{"compound": "bare Cu(111) against SiOCH (modelled by methylated amorphous SiO2 with 2.8 Si-CH3 and 1.4 OH per nm²)", "system": "initial uptake of tricarbonyl(2,3-dimethylbutadiene)ruthenium after the inhibitor acetic acid (100 Pa; a full layer wherever it stays), precursor at 10 Pa", "method": "transition-state theory on rev-vdW-DF2//r²SCAN+rVV10 (no better than guessing on published processes)", "remark": "this method missed its lab check on sticking probabilities; first steps on ideal surfaces, not a film's selectivity; one patch of a glass that a learned potential made; the slab may have a lower form; this approach missed its lab check on selectivity; uptake on Cu(111) is rough; uptake on SiOCH may be too high", "log10 of the uptake rate on Cu(111) over that on SiOCH (150 °C)": -7.6, "log10 of the uptake rate on Cu(111) over that on SiOCH (250 °C)": -6.5}